Computed values

Crystal; Space group; System; Method; Remark; Computed E_gap [eV]; measured
Hg₃PbSeTe₃; R3m, rhombohedral; -; revTPSS; -; 0.00; -
LaCN₂I; P2₁/m, monoclinic; -; r2SCAN+rVV10; -; 2.44; -
Ta₂VN₃; R32, rhombohedral; -; HSE12; -; 0.00; -
NbW₂VC₄; Cmmm, orthorhombic; -; r2SCAN+SOC; -; 0.00; -
chalcopyrite cadmium tin arsenide; -; -; DFT-HSE06; -; 0.28; band gap = 0.26 eV (chalcopyrite)
SnIn₂MgAs₄; I4̄2m, tetragonal; (001) biaxial strain, ε = +1%; DFT-r2SCAN; -; 0.50; -
ordered Sc₀.₂₅Al₀.₇₅N; P3m1, trigonal; (0001) biaxial strain, ε = +0.5%; DFT-r2SCAN; -; 3.40; -
TlTbSe₂; R3̄m, rhombohedral; -; DFT-HSE06; doubtful; 1.75; -
LaScSi; P4/nmm; -; DFT-PBEsol; -; 0.00; -
ordered NaMg₀.₅Hg₀.₅F₃; R3, rhombohedral; +1% axial strain along [11̄00] at fixed cross-section; DFT (LDA); -; 3.11; -
LaTlF₄; P4/mmm, tetragonal; -; RS-DDH; -; 6.30; -
ordered Hg₀.₂₅Zn₀.₇₅O; P4̄m2, tetragonal; -; DFT-HSE06; -; 1.06; -